When the gas-phase dissociative ionization e⁻ + EtCOMe → CH3C(O)CH2⁺ (rearranged) + CH3 + 2 e⁻ (parent molecule: 2-butanone) is calculated with r2SCAN-D4//ωB97X-D3(BJ), the thermodynamic threshold (T = 0 K) is 10.16 eV.
When the gas-phase dissociative ionization e⁻ + NClBr → NCl + Br⁺ + 2 e⁻ is calculated with PBE0-D3(BJ)//ωB97X-D3(BJ) (remark: not checked against measurements), the thermodynamic threshold (T = 0 K) is 13.24 eV.
We ran B2GP-PLYP-D3(BJ)//ωB97X-D3(BJ) on the gas-phase dissociative electron attachment e⁻ + SeMe(SH) → Se(SH)⁻ + CH3 (remark: not checked against measurements) and found that its thermodynamic threshold (T = 0 K) is 0.41 eV.
When the reaction TaO2Br(g) + e⁻ → TaO2(g) + Br⁻(g) is calculated with CCSD(T)//ωB97X-D3(BJ) (remark: not checked against measurements), the thermodynamic threshold (T = 0 K) is 0.65 eV.